Computed values

At the DFT (r2SCAN) level, Cu2ZnAsS4 (No. 121) shows a lattice parameter a of 5.367 Å and a c of 10.71 Å. According to DFT (r2SCAN), a B-for-Ga substitution in 2H-gallium phosphide (1 in 18) has a lattice parameter a of 3.807 Å, a c of 6.277 Å, an average distance from the dopant site to its 4 nearest neighbors of 2.068 Å and a volumetric strain based on volume per atom of -2.753 %. According to DFT (r2SCAN), an As-for-Mn substitution in L12 MnPt3 (1 in 8) has a lattice parameter a of 3.918 Å, an average distance from the dopant site to its 12 nearest neighbors of 2.789 Å and a volumetric strain based on volume per atom of 0.685 %. According to DFT (r2SCAN), TaW2N3 (No. 156) has a lattice parameter a of 2.985 Å and a c of 18.84 Å. According to DFT (r2SCAN), MgSc2CSb (P4/mmm) has a lattice parameter a of 4.562 Å and a c of 4.345 Å. According to DFT (r2SCAN), Cd5Zn2Se3Te4 (P1) has a lattice parameter a of 4.407 Å, a b lattice parameter of 9.862 Å and a c of 10.84 Å. At the DFT (r2SCAN) level, a Cd-for-Mn substitution in tetragonal manganese mononitride (1 in 16) shows a lattice parameter a of 2.999 Å, a c of 4.203 Å, an average distance from the dopant site to its 6 nearest neighbors of 2.267 Å and a volumetric strain based on volume per atom of 2.734 %. At the DFT (r2SCAN) level, an Al-for-Co substitution (site 3 of 4) in Fe6Co4PtNi (No. 99) (12.5% Al) shows a lattice parameter a of 2.774 Å, a c of 18.67 Å, an average distance from the dopant site to its 8 nearest neighbors of 2.524 Å and a volumetric strain based on volume per atom of 0.799 %.